HBr/Cu<sub>2</sub>O(111) (2.4 molecules nm⁻² adsorbed on the clean surface), 1.24 nm² supercell by r2SCAN+rVV10 (remark: a rebuilt layer, which a real surface needn't reach) -> shift of the vacuum level from the unmodified surface (against the potential deep in the slab) 0.38 eV
initially bare amorphous Al2O3, after replacing 2.7 O per nm² by 2 Br each, 1.11 nm² cell by RPBE//r2SCAN+rVV10 (remark: a rebuilt layer, which a real surface needn't reach; one patch of a glass that a learned potential made) -> shift of the vacuum level from the unmodified surface (against the potential deep in the slab) 0.65 eV
GaN(0001) with 75% of the surface Ga atoms terminated by OH and 25% by H<sub>2</sub>O, after adsorption of 7.6 HF/nm², 1.05 nm² supercell by rev-vdW-DF2//r2SCAN+rVV10 (remark: a rebuilt layer, which a real surface needn't reach; the polar slab has an unscreened field; the starting surface has a lower form) -> shift of the vacuum level from the unmodified surface (against the potential deep in the slab) 0.69 eV
a rearranged form of fluorinated wurtzite ZnO(10-10), with F, after replacing 0.7 O per nm² by 2 F each, 1.34 nm² cell by rev-vdW-DF2//r2SCAN+rVV10 -> shift of the vacuum level from the unmodified surface (against the potential deep in the slab) 0.02 eV
H-passivated 4H-SiC(000-1), one H on each outermost C, after 2.0 HF per nm² have been taken up, 0.98 nm² supercell by r2SCAN+rVV10 (remark: a rebuilt layer, which a real surface needn't reach; on the hexagonally stacked one of this polytype's two terraces; this method missed its lab check on level shifts) -> shift of the vacuum level from the unmodified surface (against the potential deep in the slab) 1.02 eV
initially bare GaAs(110), after adsorbing 17.7 O per nm², 1.35 nm² cell by HSE06//r2SCAN+rVV10 (remark: a rebuilt layer, which a real surface needn't reach; r2SCAN+rVV10 missed its lab check on level shifts) -> shift of the vacuum level from the unmodified surface (against the potential deep in the slab) 0.28 eV
H-passivated Ge(110) (one H per top Ge atom) in which 0.7 H/nm² have been swapped for Cl, 1.36 nm² supercell by RPBE//r2SCAN+rVV10 (remark: r2SCAN+rVV10 missed its lab check on level shifts) -> shift of the vacuum level from the unmodified surface (against the potential deep in the slab) 0.23 eV
β-Si3N4(10-10) with 4.5 NH2 and 4.5 NH per nm², after adsorbing 0.8 HCl per nm², 1.32 nm² cell by HSE06//r2SCAN+rVV10 -> shift of the vacuum level from the unmodified surface (against the potential deep in the slab) 0.42 eV